| compound | case | method | remark | result |
|---|---|---|---|---|
| free-standing (100) nanosheet of β-Ga2O3 (C2/m) containing 6 layers of cations | indexed on a 12.2 × 3.0 × 5.8 Å cell, 2×1 cell, bare, doped with 2 N for O and 1 O vacancy per 35 Å² cell, dopants in the middle layers | r2SCAN+rVV10 | not checked against measurements | average change in bond vectors upon doping, cation layer 1 counted inward from the surface, mean over both sides 0.03 angstrom; average change in bond vectors upon doping, cation layer 2 counted inward from the surface, mean over both sides 0.08 angstrom; average change in bond vectors upon doping, cation layer 3 counted inward from the surface, mean over both sides 0.79 angstrom |
| a free-standing (-111) film of 6 cation layers cut from monoclinic (P21/c) ZrO2 | bare, doped with 1 Ti for Zr per 44 Å² cell, dopants in the second cation layer | r2SCAN+rVV10 | not checked against measurements | mean Δ bond vector, doped vs undoped, in cation layer 1 from the dopant-side face 0.06 angstrom; mean Δ bond vector, doped vs undoped, in cation layer 2 from the dopant-side face 0.10 angstrom; mean Δ bond vector, doped vs undoped, in cation layer 3 from the dopant-side face 0.03 angstrom; mean Δ bond vector, doped vs undoped, in cation layer 4 from the dopant-side face 0.01 angstrom; mean Δ bond vector, doped vs undoped, in cation layer 5 from the dopant-side face 0.00 angstrom; mean Δ bond vector, doped vs undoped, in cation layer 6 from the dopant-side face 0.00 angstrom |
| vacuum-separated ZrO2 (101) slab containing 6 cation planes and constructed from the tetragonal structure (space group P42/nmc) | a × b × c = 3.6 × 3.6 × 5.2 Å for indexing, unterminated, 1 Al_Zr and 1 H_i in a 45 Å² surface cell, dopants in the surface-most cation layer | r2SCAN+rVV10 | not checked against measurements | mean Δ bond vector, doped vs undoped, in cation layer 1 from the dopant-side face 0.42 angstrom; mean Δ bond vector, doped vs undoped, in cation layer 2 from the dopant-side face 0.15 angstrom; mean Δ bond vector, doped vs undoped, in cation layer 3 from the dopant-side face 0.04 angstrom; mean Δ bond vector, doped vs undoped, in cation layer 4 from the dopant-side face 0.02 angstrom; mean Δ bond vector, doped vs undoped, in cation layer 5 from the dopant-side face 0.02 angstrom; mean Δ bond vector, doped vs undoped, in cation layer 6 from the dopant-side face 0.06 angstrom |
| unsupported (111) nanosheet comprising 6 cationic layers of orthorhombic Pca21-HfO2 | polar axis c, 1 × (OH⁻ on +P face, H⁺ on −P face) per 45 Å² cell, 2 La on Hf sites and 1 O vacancy per cell, dopants in the central cation layers | r2SCAN+rVV10 | not checked against measurements | mean Δ bond vector, doped vs undoped, cation layer 1 from the positive end of the polarization 0.03 angstrom; mean Δ bond vector, doped vs undoped, cation layer 2 from the positive end of the polarization 0.13 angstrom; mean Δ bond vector, doped vs undoped, cation layer 3 from the positive end of the polarization 0.61 angstrom; mean Δ bond vector, doped vs undoped, cation layer 4 from the positive end of the polarization 0.74 angstrom; mean Δ bond vector, doped vs undoped, cation layer 5 from the positive end of the polarization 0.26 angstrom; mean Δ bond vector, doped vs undoped, cation layer 6 from the positive end of the polarization 0.08 angstrom |
| a free-standing (-111) film of 6 cation layers cut from monoclinic (P21/c) HfO2 | bare, doped with 2 Sc for Hf and 1 O vacancy per 44 Å² cell, dopants in the outermost cation layer | r2SCAN+rVV10 | not checked against measurements | mean Δ bond vector, doped vs undoped, in cation layer 1 from the dopant-side face 0.37 angstrom; mean Δ bond vector, doped vs undoped, in cation layer 2 from the dopant-side face 0.06 angstrom; mean Δ bond vector, doped vs undoped, in cation layer 3 from the dopant-side face 0.02 angstrom; mean Δ bond vector, doped vs undoped, in cation layer 4 from the dopant-side face 0.01 angstrom; mean Δ bond vector, doped vs undoped, in cation layer 5 from the dopant-side face 0.01 angstrom; mean Δ bond vector, doped vs undoped, in cation layer 6 from the dopant-side face 0.01 angstrom |
| free-standing (100) nanosheet of β-Ga2O3 (C2/m) containing 6 layers of cations | hkl in the 12.2 × 3.0 × 5.8 Å setting, 2×1 supercell, unpassivated, 1 Al-substituted Ga sites per 35 Å² cell, dopants in the centre of the film | r2SCAN+rVV10 | not checked against measurements | average change in bond vectors upon doping, cation layer 1 counted inward from the surface, mean over both sides 0.00 angstrom; average change in bond vectors upon doping, cation layer 2 counted inward from the surface, mean over both sides 0.01 angstrom; average change in bond vectors upon doping, cation layer 3 counted inward from the surface, mean over both sides 0.03 angstrom |
| a free-standing (010) film of 6 cation layers cut from polar orthorhombic (Pca21) ZrO2 | polar axis c, 2×1 cell, bare, doped with 1 Sr for Zr and 1 O vacancy per 54 Å² cell, dopants in the second cation layer | r2SCAN+rVV10 | not checked against measurements | mean Δ bond vector, doped vs undoped, in cation layer 1 from the dopant-side face 0.59 angstrom; mean Δ bond vector, doped vs undoped, in cation layer 2 from the dopant-side face 0.77 angstrom; mean Δ bond vector, doped vs undoped, in cation layer 3 from the dopant-side face 0.55 angstrom; mean Δ bond vector, doped vs undoped, in cation layer 4 from the dopant-side face 0.28 angstrom; mean Δ bond vector, doped vs undoped, in cation layer 5 from the dopant-side face 0.09 angstrom; mean Δ bond vector, doped vs undoped, in cation layer 6 from the dopant-side face 0.03 angstrom |
| unsupported (100) nanosheet comprising 6 cationic layers of orthorhombic Pca21-HfO2 | polar axis c, unpassivated 1×2 cell, 1 Zr replacing Hf in a 51 Å² cell, dopants in the surface layer of cations | r2SCAN+rVV10 | not checked against measurements | mean Δ bond vector, doped vs undoped, in cation layer 1 from the dopant-side face 0.02 angstrom; mean Δ bond vector, doped vs undoped, in cation layer 2 from the dopant-side face 0.01 angstrom; mean Δ bond vector, doped vs undoped, in cation layer 3 from the dopant-side face 0.01 angstrom; mean Δ bond vector, doped vs undoped, in cation layer 4 from the dopant-side face 0.01 angstrom; mean Δ bond vector, doped vs undoped, in cation layer 5 from the dopant-side face 0.01 angstrom; mean Δ bond vector, doped vs undoped, in cation layer 6 from the dopant-side face 0.00 angstrom |